Calculated properties

Q: What does r2SCAN meta-GGA give for Cr5Te6 (#163)?
A: The ΔEf is -0.44 eV/atom.

Task: estimate the r2SCAN meta-GGA result for Ti5NiSb2 (#140).
Answer: ΔEf -0.51 eV/atom

Task: estimate the r2SCAN meta-GGA result for HfIr2Al3 (Pmc21).
Answer: ΔEf -0.87 eV/atom

Task: estimate the r2SCAN+U result for Ti2VO5 (#15).
Answer: ΔEf -3.04 eV/atom

Q: What does r2SCAN meta-GGA give for Ti2NiPdSn2 (#6)?
A: The ΔEf is -0.60 eV/atom.

Q: What does r2SCAN+rVV10 give for Rb2UNp2Te6 (C2/m)?
A: The ΔEf is -1.29 eV/atom.

Task: estimate the r2SCAN meta-GGA result for Sr3ScRu2O9 (P21/c).
Answer: ΔEf -2.53 eV/atom

Task: estimate the r2SCAN+rVV10 result for Rb2BaCdSb2 (#26).
Answer: ΔEf -0.78 eV/atom

Q: What does r2SCAN meta-GGA give for Nb2Ni3Al (#194)?
A: The ΔEf is -0.37 eV/atom.

Q: What does r2SCAN meta-GGA give for W3Al (#63)?
A: The ΔEf is 0.00 eV/atom.

Task: estimate the r2SCAN meta-GGA result for FeNi5Pt6 (#65).
Answer: ΔEf -0.19 eV/atom

Q: What does r2SCAN meta-GGA give for copper gallium diselenide (CuGaSe2) (#156)?
A: The ΔEf is -0.48 eV/atom.
Experimentally, CuGaSe2 (I-42d) has a formation enthalpy of -316.6 kJ/mol.

Task: estimate the r2SCAN+rVV10 result for Ba4AlSb4 (P42/nmc).
Answer: ΔEf -1.10 eV/atom

Task: estimate the r2SCAN+rVV10 result for RaSr2As2 (#164).
Answer: ΔEf -1.31 eV/atom

Q: What does r2SCAN+rVV10 give for BaGeAs (#187)?
A: The ΔEf is -0.76 eV/atom.

Task: estimate the r2SCAN meta-GGA result for Na8TiAs4 (#227).
Answer: ΔEf -0.69 eV/atom